First-principles data

When a surface Hf atom (bonded to 5 O, and to O of the adsorbate; 1.5 Å below the adsorbate-free surface's top heavy atom) beside intact adsorbed butanal on OH-terminated m-HfO2(-111) (terminal OH: 2.3 nm⁻², bridging OH: 2.3 nm⁻²) (coverage 0.76 per nm²) is calculated with PBEsol ΔSCF on r²SCAN+rVV10 geometries (remark: its lab check passed, but had no case like this; a bond of the surface opens; less sure for a transition metal in a compound), the ΔBE(Hf 4f7/2) vs. the substrate peak is -0.15 eV.
When an In atom (bonded to 6 O; 3.98 Å from the defect) at interstitial H (charge -1; as a hydroxyl; nearest metals Zn at 2.4 Å, Ga at 2.6 Å, In at 2.6 Å, In at 2.7 Å and Ga at 2.9 Å) in reduced-density amorphous InGaZnO4 (ρ = 5.24 g cm⁻³) is calculated with DFT (r2SCAN) (remark: not checked against measurements; a learned potential made the glass; metals trap two of the electrons, and in HSE06 such forms are almost never as stable as charge +1; without the cell's charged background, about 0.2 eV higher per unit of positive charge; with the core hole its sign may differ), the initial-state In 1s core-level shift (CLS) from the mean In binding energy in the defect-free film is -0.23 eV and the change in the atom's initial-state In 1s binding energy on introducing the defect is -0.01 eV.
We ran DFT (r2SCAN) on an atom of phosphorus replacing aluminum at the coincidence interface joining the (111) face of Al3Sc to the (0001) face of titanium (one solute atom per 0.87 nm², matched at 1:4 surface cells, rotated by 0°, Ti strained by -1.6% and -1.6%) (remark: not checked against measurements; an idealized interface, with no sites tried inside the Ti; a lower structure may exist; a lower, rearranged form isn't counted; the conductor would break within itself first) and found that its free-surface segregation energy from a substitutional site in bulk Al3Sc (negative if bound) (solute on the Ti fracture surface) is -1.33 eV.
We ran PBEsol ΔSCF on HSE06 geometries on a Si atom (bonded to 2 O at 1.61 to 1.66 Å, 1 N at 1.75 Å and 1 Si at 2.45 Å; 1.4 Å from the defect's centre; 1.3 Å into the amorphous SiO2 from the interface at the Si face (0001) of 4H-SiC) at an O vacancy (charge 0; 0.9 Å into the amorphous SiO2 from the interface at the Si face (0001) of 4H-SiC) in a stack of nitrided 4H-SiC/SiO2 stack with (0001) and (000-1) interfaces (remark: atoms' shifts narrowly missed their lab check; one small model of the interface; the frozen core made Si's shifts 12% too large in test molecules) and found that its Si 2p BE shift vs. the same atom without the defect is -0.70 eV, its Si 2p binding-energy shift excluding final-state screening, vs. the same atom with no defect is -0.09 eV and its contribution of final-state screening to the silicon 2p XPS shift compared with the same atom without the defect is -0.61 eV.
When the gas-phase dissociative electron attachment e⁻ + SCl → S⁻ + Cl is calculated with B2GP-PLYP-D3(BJ)//ωB97X-D3(BJ) (remark: not checked against measurements), the thermochemical threshold at 0 K is 0.79 eV.
When gaseous MgHCl (name: chlorohydridomagnesium) is calculated with CCSD(T)//ωB97X-D3(BJ) (remark: not checked against measurements), the first vertical ionization energy is 10.89 eV, the adiabatic IE is 10.38 eV, the adiabatic electron affinity is 0.52 eV and the VDE of the anion is 1.16 eV.
We ran optB88-vdW//r²SCAN+rVV10 on an inhibitor layer of chlorotrimethylsilane (bound by SiMe3Cl → SiC3H9* + Cl*) on bare Cu(111) (1.48 nm² cell) (remark: r2SCAN+rVV10 missed its lab check on layers' densities and losses; this layer may not form) and found that its maximum coverage before sites run out or added molecules gain over 0.5 eV less than the first is 2.0 molecules per nm².
When the reaction O-H* + SiMe2Cl2 → O-SiMe2Cl* + HCl (SiMe2Cl2 = dichlorodimethylsilane) on amorphous SiO2 surface bearing 4.1 OH groups per nm² (1.45 nm² cell) is calculated with ωB97M-V//r²SCAN+rVV10 (remark: not checked against measurements; one patch of a glass that a learned potential made; the reference surface relaxed to a lower form; the slab has a lower form), the energy change of reaction from isolated reactants to adsorbed products is -0.66 eV, the reaction energy including product desorption, relative to the separated reactants is -0.40 eV and the ΔE_des (gaseous product) is 0.26 eV.
When a free-standing (111) film of 5 cation layers cut from monoclinic (P21/c) Hf0.5Zr0.5O2 (Hf and Zr in alternate planes, with 4 HF taken up on each face per 49 Å² cell) is calculated with PBEsol on r²SCAN+rVV10 geometries (remark: not checked against measurements), the γ_surf (mean of both faces, relative to the crystal and free HF at 0 K) is -0.82 J/m², the energy above the monoclinic bulk (space group P21/c), with HF referenced to the free molecule at 0 K is -251.5 meV per cation and the adsorption energy per HF relative to the bare film (negative if favorable) is -1.653 eV.
When the aqueous cleavage of the Si-C bond of Si(CH2SiH3)F2-CH2SiH3 (a cluster model of SiC or SiCO) by acid hydrolysis with H3O⁺ (3 further explicit waters, etchant at 1 mol/L, direct path with no adduct) is calculated with LC-ωPBE-D3(BJ)/SMD//B3LYP-D4 (remark: this method missed its lab check; probably too high, as the hydronium must stay beside the bond), the Gibbs free energy of association of the separated reactants into the reactant complex at 25 °C is 37.0 kJ mol⁻¹, the TS1 Gibbs energy minus the sum of the isolated reactant Gibbs energies (H transfer, T = 25 °C) is 192.4 kJ mol⁻¹, the ΔG of the pre-cleavage intermediate measured from the separated reactants at 25 °C is 190.8 kJ mol⁻¹, the Gibbs energy of the second transition state relative to the separated reactants (Si-O forms, Si-C breaks and H transfer, 25 °C) is 200.1 kJ/mol and the G_rel of the product complex (25 °C, reference: infinitely separated reactants) is -31.1 kJ mol⁻¹.
We ran rev-vdW-DF2 on atomic Si adsorbed on Si-terminated ZrSi2(021) (axes c < a < b) (remark: this method missed its lab check) and found that its energy of formation from SiH4(g) and H2(g) is -0.44 eV.
We ran hybrid DFT (HSE06) on Pd on Te's site in free-standing monolayer 2H-MoTe2 (remark: such values missed their lab check) and found that its charge-state transition level (+1/0) referenced to the VBM is -0.17 eV, its charge-state transition level (+1/0) under the CBM is 1.74 eV, its ε(+1/0) − E_vac is -5.39 eV, its charge-state transition level (0/−1) referenced to the VBM is 1.26 eV, its charge-state transition level (0/−1) under the CBM is 0.31 eV and its ε(0/-1) − E_vac is -3.96 eV.
When a Cl atom (in ClMoO2; bonded to Mo) of the adsorbed product of the step MoO2Cl2 → MoO2Cl* + Cl* on clean Ru(0001) surface (coverage 0.99 per nm²) is calculated with r²SCAN on r²SCAN+rVV10 geometries (remark: the product may have lower forms), the Q_Bader of Cl (ground state) is -0.53 e, the final-state Bader charge of Cl, including the core-hole charge is 0.04 e and the Bader electron gain ΔN of the adsorbate in response to core ionization (overestimates the transferred charge) is 0.73.
We ran LAK + Landauer transport on Zn at the symmetric Σ9 (114)[1-10] tilt GB in Mo (bcc) (substituting for Mo, 1.19 solute atoms per nm²) (remark: the same calculation in r2SCAN missed its lab check on pure metals' clean boundaries; may not be converged) and found that its solute contribution to the specific grain boundary resistance is -0.041 fΩ m², its area-specific resistance is 0.917 fΩ m², its average probability of electron reflection is 52.1 % and its Landauer conductance per unit cross-sectional area is 0.5679 ×10¹⁵ S/m².
We ran rev-vdW-DF2//r²SCAN+rVV10 on the reaction GeH4(g) → GeH3* + H* (dissociative adsorption; GeH3 goes to the Si atom and H to the Ge atom) at two bonded surface atoms (bare Si and bare Ge) on Si(110) with H termination away from the reaction site (1.25 nm² cell) (remark: r2SCAN+rVV10 missed its lab check on barriers; a lower path may exist; one fragment hasn't reached its own site) and found that its activation energy from the adsorbed state is 0.58 eV, its transition state energy with respect to the isolated reactants is 0.25 eV and its effective energy barrier (largest climb from any state to any later state on the path) is 0.58 eV.
When a freestanding 0.61-nm-diameter nanowire oriented along the [001] direction of Al3Ti [I4/mmm, #139] (D022 structure, 16 atoms per repeat, as Al12Ti4) is calculated with DFT (r2SCAN) (remark: this method missed its lab check on elements' work functions; partly reconstructed from the ideal cut; magnetic here, unlike the bulk, perhaps spuriously), the WF is 4.26 eV.
We ran r²SCAN ΔSCF on r²SCAN+rVV10 geometries on a surface O atom (bonded to O and 3 Zr; 2.7 Å below the adsorbate-free surface's top heavy atom) beside reacted XeF2 (split into Xe (with no bond to the surface) and 2 × F (on Zr)) on hydroxylated m-ZrO2(-111) slab with 4.5 bridge-bonded OH per nm² of surface (coverage 0.75 per nm²) (remark: its lab check passed, but had no case like this; other products may be lower) and found that its O 1s binding energy (referenced to the vacuum level of the adsorbate-free surface, calibrated to one measured line) is 536.76 eV, its ΔBE(O 1s) vs. the substrate peak is 2.09 eV, its O 1s CLS in the initial-state approximation, relative to the substrate peak is 1.97 eV and its core-hole screening contribution to the O 1s BE shift relative to the substrate signal is 0.12 eV.
We ran DFT (r2SCAN) on C on Si's site next to a vacancy of Si in 4H-SiC [P63mc] (4H polytype, charge -1, Cs symmetry, local vibrational mode: the 3rd highest of 3, mostly of atoms other than the defect's C, in a phonon gap) (remark: its lab check passed, but had no case like this; the ground state's spin is unsure) and found that its change in harmonic wavenumber when the defect's carbon-12 atom is replaced by carbon-13 is -0.5 cm⁻¹.
When an O atom (bonded to 3 Al at 1.76 to 1.80 Å; bonded to the added Al; 2.0 Å into the amorphous Al2O3 from the electrode's outer plane) at Al on Ta's site (0.3 Å outside the electrode's outer plane) in a stack of TaN(001)/amorphous Al2O3/TaN(001) with an excess of 4.8 O atoms nm⁻² is calculated with DFT (r2SCAN) (remark: one small model of the interface; the stack has a lower, rebuilt form), the topological (Bader) charge of O in the ground state is -1.75 e and the number of electrons gained by the core-ionized atom in bands within ~1 eV of E_F is 0.00.
When [Si(OH)4](aq) + H4SiO4(aq) = [Si(H3SiO4)(OH)3](aq) + H2O (ligand, in any protonation state: silicate) is calculated with DLPNO-CCSD(T)/CBS//B3LYP-D4 plus ωB97M-V/SMD solvation with no outer waters (remark: not checked against measurements, and ωB97M-V/SMD's mean absolute error on binding constants is 8.1 log units), the log K at 25 °C is 1.0.
We ran scalar-relativistic MP2 on the isolated neutral Ti–In diatomic system (lowest electronic state found, spin-unrestricted) (remark: unlike r2SCAN's) and found that its net unpaired electron count at an internuclear distance of 0.6 Å is 1 and its net unpaired electron count at an internuclear distance of 1.8 Å is 5.
We ran PBEsol on r²SCAN geometries on Co at the Ti position in RuTi [Pm-3m, #221] (remark: not checked against measurements) and found that its Co impurity formation energy, referenced to bulk Co and bulk Ti is 2.25 eV.
We ran PBEsol on rescaled r²SCAN geometries on a free-standing 0.64 nm thick (100) film of TiN [Fm-3m] (3 atomic layers, with 5.6 O atoms/nm² adsorbed in an ordered layer on the top face) (remark: partly reconstructed from the ideal cut) and found that its N(E_F) per atom of the conductor is 0.347 states/(eV atom).
When interstitial oxygen in amorphous indium gallium oxide (In:Ga = 1:1) (at a site where it rests at charge 0 as a peroxide ion, with O bonded to In at 2.19 Å, In at 2.24 Å, Ga at 2.33 Å, and O bonded to Ga at 1.87 Å, In at 2.36 Å) is calculated with HSE06 (relaxed in HSE06) (remark: a learned potential made the glass; not checked against measurements, and a related check on crystals missed; one site in one model), the charge-state transition level (0/−1) under the CBM is 0.70 eV, the charge-state transition level (−1/−2) under the CBM is 0.96 eV, the charge-state transition level (0/−2) referenced to the VBM is 1.71 eV, the charge-state transition level (0/−1) referenced to the VBM is 1.84 eV and the charge-state transition level (−1/−2) referenced to the VBM is 1.59 eV.
We ran harmonic transition-state theory on RPBE//rev-vdW-DF2 on SiH3* → SiH2* + H* on the Sc/Si-terminated ScSi(010) surface (lattice constants c < a < b) and found that its lg(k_fwd/s⁻¹) at 200 °C is 8.7, its lg(k_fwd/s⁻¹) at 300 °C is 9.3 and its lg(k_fwd/s⁻¹) at 400 °C is 9.7.
We ran r²SCAN ΔSCF on r²SCAN+rVV10 geometries on an O atom (in Cl2OW; bonded to W, and to Si of the surface) of reacted WOCl4 (split into Cl2OW (on Si) and 2 × Cl (on Si)) on bare Si(100), with buckled dimers (p(2×2)) (coverage 0.85 per nm²) (remark: not checked against measurements; other products may be lower) and found that its initial-state contribution to the O 1s core-level shift relative to O bonded to W in gas-phase WOCl4 is -0.48 eV.
When the appearance of H⁺ from gaseous NiPr under electron impact (co-products: (CH3)2CN + 2 e⁻) (parent molecule: isopropylnitrene) is calculated with ωB97M-V//ωB97X-D3(BJ) (remark: not checked against measurements), the thermochemical threshold at 0 K is 14.60 eV.
When the asymmetric 43.2° grain boundary (5 -8 4)/(-10 -2 1) (Σ35) in fcc Ir is calculated with DFT (r2SCAN), the excess volume per unit interface area is 0.39 Å and the closest Ir-Ir approach is 2.42 Å.
When the gas-phase reaction InCl2(hmds) → InCl2 + hmds (hmds: bis(trimethylsilyl)amido) is calculated with CCSD(T)//PBE0-D3(BJ) (remark: not checked against measurements), the bond dissociation enthalpy at 298 K is 332.8 kJ mol⁻¹.
We ran r²SCAN on rescaled PBEsol geometries on a freestanding 1.8-nm-thick (110)-oriented thin film of CoAl [Pm-3m, #221] (9 atomic layers) (remark: not checked against measurements) and found that its excess energy with respect to bulk at 0 K is 0.190 eV atom⁻¹ and its (E − E_bulk)/A at 0 K (A the nominal surface area) is 2.43 J/m².
When monolayer GeSe in the SnS structure (at -2% strain along the armchair axis with the other axis held, relaxed from a polar start) is calculated with PBEsol with spin-orbit coupling (remark: not checked against measurements), the valence band maximum relative to the vacuum above (at 0.80 of the way from Γ to X) is -4.197 eV and the conduction band minimum relative to the vacuum above (at 0.80 of the way from Γ to X) is -3.432 eV.
When B on Al's site in wurtzite AlN [P63mc] (neutral, 1e20 defects/cm³, averaged over directions) is calculated with HSE06 (partly with r²SCAN force constants) + T-matrix and Boltzmann transport (remark: the same calculation in r2SCAN missed its lab check), the κ_L at 200 K is 469 W m⁻¹ K⁻¹, the κ_L at 400 K is 179 W m⁻¹ K⁻¹ and the κ_L at 600 K is 113 W m⁻¹ K⁻¹.